According to r²SCAN+rVV10, one Ni atom adsorbed on 6% biaxially tensile-strained free-standing pristine monolayer 1H-MoS$_{2}$ (at the saddle point for penetration through the sheet) has an energy required to deform the sheet of 1.97 eV.

At the r²SCAN level, an O atom (neighbours Ga at 1.81 Å (which has 4 O), In at 2.06 Å (4 O), In at 2.15 Å (6 O); 3.75 Å from the defect) at interstitial H (charge -1; as H on metal; nearest metals In at 1.9 Å, In at 2.2 Å, Ga at 2.6 Å, Ga at 2.6 Å and Zn at 2.8 Å) in non-crystalline InGaZnO$_{4}$ (remark: such values missed their lab check; a learned potential made the glass; usually not the lowest form at this charge) shows a NQCC C_Q for ¹⁷O of 4.25 MHz and a quadrupolar asymmetry parameter η$_{Q}$ of 0.38.

At the HSE06 ΔSCF on r²SCAN geometries level, the B-H pair ($\mathrm{B_{Mg}}$–$\mathrm{H_{i}}$) in MgO (magnesium oxide) (charge +2, atom: Mg with 6 O at 1.99 to 2.18 Å and 1 B at 2.42 Å, 2.4 Å from the defect) (remark: such values missed their lab check, which had only other elements; the frozen core may make Mg's shifts 10 to 20% too large) shows a Mg 2p core-level shift (CLS) referenced to the ideal bulk crystal of 1.06 eV.

At the r²SCAN-D4//PBE0-D3(BJ) level, the gas-phase reaction Cu(OtBu) → Cu(OH) + Me2C=CH2 (remark: not checked against measurements) shows a heat of reaction at 298 K (ΔH, negative if exothermic) of 67.2 kJ mol⁻¹.

According to harmonic transition-state theory on r²SCAN+rVV10//rev-vdW-DF2, NH$_{3}$* → NH$_{2}$* + H* on Mo(321) (remark: the same calculation in rev-vdW-DF2 missed its lab check on barriers) has a log10 of the forward rate constant in s⁻¹ at 200 °C of 7.0, a log10 of the forward rate constant in s⁻¹ at 300 °C of 7.9, a log10 of the forward rate constant in s⁻¹ at 400 °C of 8.5, a log10(k$_{rev}$/s⁻¹) at 300 °C, per site at unit coverages of -5.1 and a reactive sticking coefficient at 300 °C (log10) of 0.0.

At the HSE06 level, wurtzite Zn0.67Mg0.33O with Li on 4.17% of the cation sites and compensating vacancies on 2.08% of the O sites (stress-free, one quasi-random Zn30Mg16Li2O47 cell) (remark: not checked against measurements) shows a squared thickness-mode coupling factor k_t² of 12.4 %.

According to r²SCAN, H_i in a-In-Ga-Zn-O (In:Ga:Zn = 2:2:1) (charge +1 (hydroxyl), O–In bond lengths 2.22, 2.28 and 2.42 Å, H to next O 2.29 Å) (remark: a learned potential made the glass; this method's wavenumbers just missed their lab check) has an O-H stretching frequency in the harmonic approximation of 3618 cm⁻¹, a r(O–H) of 0.973 Å and a net Bader charge of H of 0.59 e.

According to DD-PBE0, interstitial H in amorphous Ga-Zn oxide (Ga:Zn = 2:1) (remark: a learned potential made the glass; the activation energy is too high, to judge by measurements) has a sample-to-sample standard deviation of the long-range migration barrier out of the deepest site, charge state +1 of 0.13 eV.

According to scalar-relativistic PBE0, a single gas-phase pair of neutral V and Hf atoms (lowest electronic state found, relative to the separated-atom limit) (remark: not checked against measurements) has a two-body interaction energy at 0.7 Å separation of 628.9 eV, a two-body interaction energy at 0.8 Å separation of 358.8 eV and a two-body interaction energy at 0.9 Å separation of 208.1 eV.

According to rev-vdW-DF2//r²SCAN+rVV10, the reaction [C2H3O2]* + MoO2Br2 → Br* + [C2H3O2]MoO2Br at a full inhibitor layer of acetic acid (bound by AcOH + NH2* → C2H3O2* + NH3; 4.3 per nm²) on amorphous Si$_{3}$N$_{4}$ film surface with NH$_{2}$ and NH site densities of 4.3 and 4.3 nm⁻², respectively (1.16 nm² supercell) (remark: not checked against measurements; from a constrained structure, not a true saddle; its edge-sharing tetrahedra may be unusually reactive; one patch of a glass that a learned potential made; the slab has a lower form) has a transition-state energy referenced to the reactants at infinite separation of 1.54 eV and an activation energy from the adsorbed state of 2.28 eV.

According to scalar-relativistic MP2, a single gas-phase pair of neutral Na and I atoms (collision: head-on, energy: CM frame, electronic state: lowest found) (remark: not checked against measurements) has a distance of closest approach at 1 eV of 1.900 Å, a distance of closest approach at 3 eV of 1.800 Å, a distance of closest approach at 10 eV of 1.583 Å, a distance of closest approach at 30 eV of 1.297 Å, a distance of closest approach at 100 eV of 1.000 Å and a distance of closest approach at 300 eV of 0.766 Å.

At the RPBE//r²SCAN+rVV10 level, the etch step *WCl3 + *Cl → WCl4(g) (the W is an adatom, and takes Cl from the terrace) on W(110) with 3.5 Cl per nm² on its terrace (1.13 nm² cell) (remark: not checked against measurements; a structure isn't fully relaxed) shows an energy change of the surface reaction up to the adsorbed products, without desorption of 0.50 eV.

At the rev-vdW-DF2 on r²SCAN+rVV10 geometries level, the reaction Si-Si + NH3 → Si-NH2 + H-Si of one molecule with one Si-Si bond in hydrogenated a-SiC containing 42 atom % H (Si$_{40}$C$_{44}$H$_{60}$ supercell) (at one 2.39 Å bond picked for a low product, with the attacked Si bonded to 1 H, 2 C and 1 Si, and the leaving Si to 2 C and 2 Si at angles of 95°, 115° and 130° to the bond) (remark: the same calculation in r2SCAN+rVV10 missed its lab check on reaction energies; the glass is a bond-switching model) shows an energy of the product minus that of the free molecule plus the empty glass of -0.27 eV.

According to LAK on r²SCAN geometries, an H atom (neighbours In at 1.85 Å (which has 4 O), Zn at 1.95 Å (4 O); nearest O at 2.60 and 2.79 Å) at an O vacancy holding one H (charge +1; as H on metal; the missing O was bonded to 1 In and 3 Zn; nearest metals Zn at 2.0 Å, In at 2.1 Å, Zn at 2.4 Å, Zn at 2.5 Å and Zn at 3.4 Å) in amorphous multicomponent oxide with In, Ga and Zn cations in a mole ratio of 3:1:2 (remark: such values missed their lab check, which had only other elements; a learned potential made the glass) has a NQCC C_Q for ²H of 0.038 MHz and a quadrupolar asymmetry parameter η$_{Q}$ of 0.42.

At the PBE0-D3(BJ)/SMD//B3LYP-D4 level, the aqueous HBr + Sn(OH)$_{3}$(OSn(OH)$_{3}$) reaction that gives SnBr(OH)$_{3}$ + Sn(OH)$_{4}$ (undissociated species, c = 1 mol/L, pure H2O as implicit solvent only) (remark: checked against only a few measurements) shows a reaction Gibbs energy Δ$_{r}$G at 25 °C of -84.1 kJ mol⁻¹.

At the RPBE level, regular indium-oxygen bond near the interface of amorphous Al$_{2}$O$_{3}$ on amorphous InGaZnO$_{4}$ (3.3 Å into the amorphous InGaZnO4 from interface 2, total charge 0, reaction: In-O + NH3 → In-NH2 + H-O) (remark: one path at one site in one model; not checked against measurements) shows an activation energy of the forward reaction of 1.02 eV, an energy of the transition state relative to the final state of 0.55 eV and a ΔE = E$_{final}$ − E$_{initial}$ of 0.47 eV.

At the optB88-vdW//r²SCAN+rVV10 level, SiCl4 adsorbed on model SiOCH: methylated a-SiO$_{2}$, 2.8 Si-CH$_{3}$ nm⁻², 1.4 OH nm⁻² (1.45 nm² supercell) (remark: not checked against measurements; one patch of a glass that a learned potential made; the slab may have a lower form) shows an adsorption energy of the intact molecule, negative when bound of -0.63 eV.

According to RPBE//rev-vdW-DF2, CH$_{3}$C(CH)CH* → CH$_{3}$CCH* + CH* on Al/Rh-terminated RhAl(110) (remark: not checked against measurements) has a Δ$_{r}$E for separately adsorbed species of 0.22 eV.

According to transition-state theory on r²SCAN+rVV10, one NO molecule in hydrogenated silicon nitride glass (SiN:H, H atomic fraction 20%) represented by Si$_{44}$N$_{62}$H$_{26}$ (at the limiting aperture of a single model cell, centered 0.99 Å from the closest atom of the undeformed glass, with a nearest contact of 1.99 Å from diffusant N to network Si) (remark: not checked against measurements; the glass is a bond-switching model; the search can miss sites where the gas takes an electron or reacts; for the intact gas, which may also react with the glass; the gas reacts beyond the saddle; the gas is partly an ion, which semilocal DFT favours; some of the gas's spin passes to the glass; uncertain by an order of magnitude or more; a real film may be far more permeable) has a common logarithm of that cell's permeation coefficient in mol/(m s Pa) for a dilute gas at 25 °C of -82.2, a common logarithm of that cell's permeation coefficient in mol/(m s Pa) for a dilute gas at 200 °C of -57.9 and a common logarithm of that cell's permeation coefficient in mol/(m s Pa) for a dilute gas at 400 °C of -45.5.

According to rev-vdW-DF2, H$_{2}$O on clean Cu(111) (coverage 1.14 × 10¹⁴ cm⁻², molecular state) (remark: the same calculation in r2SCAN+rVV10 missed its lab check) has an E$_{slab}$+ads − E$_{slab}$ − E$_{ads}$,free of -0.31 eV.

According to ωB97M-V/SMD//B3LYP-D4 with 12 explicit outer waters, HCN(aq) (singlet, protonated at C; ligand, in any protonation state: cyanide) has an average net IAO charge on all outer waters combined of 0.01 e.

At the ωB97M-V/SMD//B3LYP-D4 level, the Si-N bond-breaking reaction of the SiON model cluster Si(OSiH$_{3}$)$_{2}$(OH)-NHSiH$_{3}$ by acid hydrolysis with H$_{3}$O⁺ as the aqueous etchant (associative pathway, 3 additional explicit waters, etchant concentration 1 mol/L) (remark: this method missed its lab check) shows an E$_{el}$(reactant complex) − E$_{el}$(separated reactants) of -37.6 kJ mol⁻¹, a ΔE‡_el (separated reactants → TS1, Si-O bond formation) of -32.7 kJ mol⁻¹, a relative electronic energy of the adduct intermediate (separated reactants set to zero) of -54.4 kJ mol⁻¹, a ΔE(TS2, Si–N cleavage + H transfer) vs. separated reactants of -22.3 kJ mol⁻¹ and an E$_{el}$(product complex) − E$_{el}$(separated reactants) of -103.4 kJ mol⁻¹.

According to RPBE, Si-for-Co substitution at the Σ11 (113)[1-10] symmetric tilt grain boundary in cubic fluorite-type CoSi$_{2}$ (antisite atoms at a planar density of 1 per 0.94 nm²) (remark: not checked against measurements; the fracture surfaces are metastable) has an antisite-induced change in the ideal work of separation, per antisite atom, in the Rice-Wang model (negative if cohesion is weakened), antisite atom at the lowest-energy site on either fracture surface of -1.58 eV.

At the LAK on r²SCAN geometries level, diamond-structure Ge (Fd-3m) in which Ga replaces 1.56% of the atoms (N_Ga = 6.8×10²⁰ cm⁻³) (periodic neutral impurities, r2SCAN lattice of the undoped host, spin-orbit coupling neglected, conduction band minimum taken at the L point) (remark: the same calculation in HSE06 missed its lab check) shows a calculated energy gap change of the dopant-free host with an equal number of holes in a homogeneous neutralizing background of 0.003 eV, a shift of the absorption edge to higher energy in the dopant-free host with the same number of holes in jellium of 0.592 eV, a m*$_{opt}$ (undoped host + jellium, same hole concentration) of 0.297 m_0 and an unscreened intraband plasma energy ħω_p of the undoped host cell charged with an equal number of holes in jellium of 1.78 eV.

According to B3LYP-D4/C-PCM, the reaction Si(OH)$_{3}$-OH + F⁻ (Si–O cleavage, aq) (associative pathway, 3 additional explicit waters, etchant concentration 1 mol/L) (remark: this method missed its lab check) has a Gibbs free energy increase at 25 °C between the two points that define the ωB97M-V barrier of 81.8 kJ mol⁻¹.

At the r²SCAN+rVV10 on r²SCAN geometries level, an extra Na atom in amorphous Zr2Al2O7 (Fermi level at mid-gap) (remark: not checked against measurements; a learned potential made the glass) shows a most stable charge state of 1 e.

At the transition-state theory with Eckart tunneling on CCSD(T)//ωB97X-D3(BJ) level, the gas-phase ligand exchange AlH(CH3)2 + Si2H6 → AlH2(CH3) + CH3SiH2SiH3 (remark: not checked against measurements) shows a log10(k$_{∞}$/cm³ molecule⁻¹ s⁻¹) at 100 °C of -28.6, a log10(k$_{∞}$/cm³ molecule⁻¹ s⁻¹) at 200 °C of -25.7, a log10(k$_{∞}$/cm³ molecule⁻¹ s⁻¹) at 300 °C of -23.8 and a log10(k$_{∞}$/cm³ molecule⁻¹ s⁻¹) at 400 °C of -22.4.

According to binary-encounter-Bethe (BEB) theory on Hartree-Fock orbitals with an ωB97M-V threshold, gaseous MnMe(CO)2 (name: dicarbonyl(methyl)manganese) (remark: not checked against measurements; Hartree-Fock's electronic state may differ from DFT's) has an electron-impact TICS at 8 eV of 0.140 Å², an electron-impact TICS at 10 eV of 0.465 Å², an electron-impact TICS at 12 eV of 0.965 Å², an electron-impact TICS at 15 eV of 1.80 Å², an electron-impact TICS at 20 eV of 3.69 Å² and an electron-impact TICS at 30 eV of 7.13 Å².

According to RPBE//rev-vdW-DF2, the reaction Ti(NH2)Br3* → Ti(NH)Br3* + H* on N/Ti-terminated TiN(100) has an energy barrier for the surface reaction from the adsorbed initial state of 1.42 eV.

According to harmonic transition-state theory on optB88-vdW//rev-vdW-DF2, the surface reaction Ta(N(CH$_{3}$)$_{2}$)(NH)(ads) → Ta(NH)(ads) + N(CH$_{3}$)$_{2}$(ads) on N-terminated ε-TaN(10-11) (remark: the same calculation in rev-vdW-DF2 missed its lab check on barriers) has a log10 of the forward rate constant in s⁻¹ at 200 °C of 5.2, a log10 of the forward rate constant in s⁻¹ at 300 °C of 6.6, a log10 of the forward rate constant in s⁻¹ at 400 °C of 7.6 and a log10(k$_{rev}$/s⁻¹) at 300 °C, per site at unit coverages of 7.3.

According to PBEsol (partly with r²SCAN force constants) + T-matrix and Boltzmann transport, Pd substituting for Si (PdSi) in 4H-silicon carbide (hexagonal Si position in the 4H lattice, charge q = -1, 3 unpaired e⁻, free-carrier scattering omitted, directional avg.) (remark: the same calculation in r2SCAN missed its lab check on dopants that give free carriers; the defect's scattering is probably a little low; leaves out scattering by the defect's spin or reorientation; rough, as it's largely extrapolated to long waves; from a small supercell, whose images affect the defect strongly) has a κ$_{L}$ at 300 K with 1 × 10²¹ defects/cm³ of 52.2 W m⁻¹ K⁻¹.

According to ωB97M-V without VV10//ωB97X-D3(BJ), gaseous RuBr2 (name: ruthenium dibromide) (remark: not checked against measurements) has an isotropic static electronic polarizability of 12.6 Å3.